Compound, Symmetry, Case, Functional, Remark, Result
HfO2 (hafnium(IV) oxide), Pca21, "zirconium at the hafnium position complexed with silicon at the hafnium position, charge -1, spin 1/2, about C1 symmetry, nucleus: Hf with 7 O at 2.11 to 2.25 Å, 3.28 Å from the atom with the most spin", PBEsol on HSE06 geometries, the electron may be partly the host's own, net spin on the atom (in its Voronoi cell) 0.010 electrons
4H-SiC, P63mc, "B on Si's site next to Cl on C's site, 4H polytype, charge +1, spin 1/2, on the hexagonal site of C and the quasi-cubic site of Si, about C1 symmetry, nucleus: Si with 4 C at 1.89 to 1.91 Å and 1 Si at 2.64 Å, 2.64 Å from the atom with the most spin", DD-PBE0 on HSE06 geometries, -, net spin on the atom (in its Voronoi cell) 0.054 electrons
alpha-aluminum(III) oxide, -, "lanthanum at the aluminum position complexed with carbon at the oxygen position, charge +1, spin 1/2, about C1 symmetry, nucleus: Al with 6 O at 1.83 to 2.03 Å, 2.53 Å from the atom with the most spin", DFT-HSE06, this charge is never the stable one, net spin on the atom (in its Voronoi cell) 0.005 electrons; net s spin on the atom (in its PAW sphere) 0.002 electrons; net p spin on the atom (in its PAW sphere) 0.001 electrons; net d spin on the atom (in its PAW sphere) 0.001 electrons
C-type yttrium sesquioxide, -, "nitrogen at the oxygen position complexed with calcium at the yttrium position, charge +2, spin 1, on the Y site with 6 O at a mean 2.28 Å, about C1 symmetry, nucleus: Y with 5 O at 2.16 to 2.31 Å and 1 N at 2.70 Å, 2.7 Å from the atom with the most spin", DD-PBE0 on HSE06 geometries, -, net spin on the atom (in its Voronoi cell) 0.012 electrons
diamond cubic Si, Fd-3m, "Bi on Si's site next to Se on Si's site, charge 0, spin 1/2, about C3v symmetry, nucleus: Si with 4 Si at 2.36 Å, 4.45 Å from the atom with the most spin, mean of 3 alike", DFT-HSE06, probably depends on the cell's size, net spin on the atom (in its Voronoi cell) 0.002 electrons; net s spin on the atom (in its PAW sphere) 0.001 electrons
hexagonal La2O3, P-3m1, "F on O's site next to Sr on La's site, charge +1, spin 1/2, on the O site with 6 La at a mean 2.73 Å, about C1 symmetry, nucleus: La with 7 O at 2.31 to 2.83 Å, 2.83 Å from the atom with the most spin", DFT-HSE06, "a lower, rearranged state exists", net spin on the atom (in its Voronoi cell) -0.002 electrons; net p spin on the atom (in its PAW sphere) 0.001 electrons; net d spin on the atom (in its PAW sphere) -0.002 electrons; net f spin on the atom (in its PAW sphere) 0.001 electrons
zircon-type hafnium(IV) silicate, -, "titanium at the hafnium position complexed with fluorine at the oxygen position, charge 0, spin 1/2, about Cs symmetry, nucleus: Si with 4 O at 1.63 to 1.64 Å, 3.58 Å from the atom with the most spin", r2SCAN on HSE06 geometries, -, net spin on the atom (in its Voronoi cell) 0.001 electrons
diamond-cubic germanium, Fd-3m, "bismuth–vacancy pair (E center), at the measured lattice, charge 0, spin 1/2, about Cs symmetry, nucleus: Ge with 4 Ge at 2.45 to 2.46 Å, 4.18 Å from the atom with the most spin, mean of 2 alike", PBEsol on HSE06 geometries, probably depends on the cell's size; sensitive to the k-mesh, net spin on the atom (in its Voronoi cell) 0.025 electrons
HfZrO4, Pc, "Ga on Hf's site next to La on Zr's site, polar orthorhombic phase, Hf and Zr in alternate (001) planes, charge -1, spin 1/2, about C1 symmetry, nucleus: Hf with 7 O at 2.02 to 2.31 Å, 2.12 Å from the atom with the most spin", DFT-HSE06, this charge is never the stable one, net spin on the atom (in its Voronoi cell) -0.002 electrons; net d spin on the atom (in its PAW sphere) -0.003 electrons
wurtzite aluminium nitride, P63mc, "tantalum at the aluminum position, charge -1, spin 3/2, about Cs symmetry, nucleus: Al with 4 N at 1.85 to 1.91 Å, 5.25 Å from the atom with the most spin", PBEsol on HSE06 geometries, sensitive to the k-mesh, net spin on the atom (in its Voronoi cell) 0.016 electrons
monoclinic zirconium(IV) oxide, -, "tantalum at the zirconium position complexed with calcium at the zirconium position, charge -2, spin 1/2, about C1 symmetry, nucleus: Zr with 7 O at 2.07 to 2.27 Å, 3.46 Å from the atom with the most spin", r2SCAN on HSE06 geometries, -, net spin on the atom (in its Voronoi cell) 0.022 electrons
wurtzite gallium mononitride, -, "manganese at the gallium position complexed with boron at the gallium position, charge 0, spin 2, about C1 symmetry, nucleus: Ga with 4 N at 1.95 to 1.96 Å, 3.18 Å from the atom with the most spin", DD-PBE0 on HSE06 geometries, -, net spin on the atom (in its Voronoi cell) 0.008 electrons
tetragonal rutile tin(IV) oxide, -, "niobium at the tin position complexed with indium at the tin position, charge +1, spin 1/2, about Cs symmetry, nucleus: Sn with 6 O at 2.01 to 2.18 Å, 2.18 Å from the atom with the most spin", r2SCAN on HSE06 geometries, -, net spin on the atom (in its Voronoi cell) -0.007 electrons
β-Ga2O3, C2/m, "Hg on Ga's site, charge +1, spin 1, on the Ga site with 6 O at a mean 2.00 Å, about Cs symmetry, nucleus: Hg with 6 O at 2.09 to 2.20 Å, part of the defect and with the most spin", r2SCAN on HSE06 geometries, -, net spin on the atom (in its Voronoi cell) 0.413 electrons
zincblende SiGe, -, "tantalum at the silicon position, an ordered alloy, charge -1, spin 1, about Td symmetry, nucleus: Ge with 3 Si at 2.39 Å and 1 Ta at 2.52 Å, 2.52 Å from the atom with the most spin, mean of 4 alike", DFT-HSE06, -, net spin on the atom (in its Voronoi cell) 0.045 electrons; net s spin on the atom (in its PAW sphere) -0.008 electrons; net p spin on the atom (in its PAW sphere) -0.021 electrons; net d spin on the atom (in its PAW sphere) 0.015 electrons